compound & space group & functional & result \\
\hline
triclinic CrV$_{2}$O$_{6}$ & P$\bar{1}$ & r2SCAN+U & electron mass (at 4° from c) 2.4 m_e; electron mass (at 8° from a) 7.2 m_e \\
monoclinic K$_{2}$Tl$_{2}$CdF$_{6}$ & C2/m & r²SCAN & hole mass (at 3° from the normal to the bc plane) 1.2 m_e; hole mass (along b) 1.9 m_e; hole mass (at 3° from c) 10 m_e \\
tetragonal NbMnGa$_{2}$ & P4/mmm & r²SCAN & mean Bader basin volume (Nb) 15.8 Å³; mean Bader basin volume (Mn) 13.0 Å³; mean Bader basin volume (Ga) 16.3 Å³ \\
triclinic C$_{8}$H$_{8}$DyNO$_{9}$ & P$\bar{1}$ & r2SCAN+rVV10 & elastic constant (C45) -3.3 GPa; elastic constant (C46) 1.1 GPa; elastic constant (C56) -5.1 GPa \\
NaTiSe4 & P21/c & r²SCAN & computed band gap 1.12 eV \\
monoclinic SrHf(PO$_{4}$)$_{2}$ & C2/c & r²SCAN & electron mass (along b) 1.6 m_e; electron mass (at 9° from the normal to the ab plane) 6.8 m_e; electron mass (at 9° from a) 8.0 m_e \\
tetragonal Ag$_{4}$TiSe$_{4}$ & I$\bar{4}$2m & r2SCAN+rVV10 & electron density of states mass 1.9 m_e; effective density of conduction states at 300 K 6.4e+19 per cm³; distance to the next conduction band 0.27 eV; hole mass 1.4 m_e; hole density of states mass 3.7 m_e; effective density of valence states at 300 K 1.8e+20 per cm³ \\
rhombohedral Sr$_{3}$SeF$_{3}$ & R$\bar{3}$ & HSE & computed band gap 1.32 eV \\
hexagonal Sc$_{2}$(TeO$_{3}$)$_{3}$ (scandium tellurite) & P6$_{3}$/m & r²SCAN & electron mass (in the ab plane) 3.3 m_e; electron mass (along c) 1.5 m_e \\
RbSO₄F & P1̄, No. 2 & r²SCAN & mean Bader charge (Rb) 0.93 e; mean Bader charge (S) 3.95 e; mean Bader charge (O) -1.16 e; mean Bader charge (F) -0.23 e \\
inverse spinel nickel gallate & P4$_{1}$22 & r2SCAN+U shifted to the HSE06 gap & refractive index at long wavelengths 1.93; electronic permittivity 3.73; refractive index at 589 nm 1.97; birefringence at long wavelengths 0.001; birefringence at 589 nm 0.001; Abbe number 38 \\
monoclinic YIrSi & P2$_{1}$/c & r²SCAN & electrons per atom (filled shells, Y 4d) 2.1; band centre from the Fermi level (filled shells, Y 4d) -2.85 eV; electrons per atom (filled shells, Ir 5d) 8.1; band centre from the Fermi level (filled shells, Ir 5d) -3.25 eV; electrons per atom (filled shells, Si 3p) 2.9; band centre from the Fermi level (filled shells, Si 3p) -3.89 eV \\
orthorhombic TiNi$_{2}$Pd$_{3}$ & Cmmm & r²SCAN & interband ε2 (3 eV) 17; interband ε2 (5 eV) 6.4 \\
KCdGeP2 & P-1 & r2SCAN+rVV10 & volume 24.3 Å³ per atom \\
CoMnRuO6 & P42nm & HSE & computed least direct gap 0.82 eV \\
rhombohedral Ba$_{3}$Mg$_{2}$Ag$_{7}$ & R$\bar{3}$m & r²SCAN & resistivity times mean free path along worst axis 26.7 ×10⁻¹⁶ Ω m² \\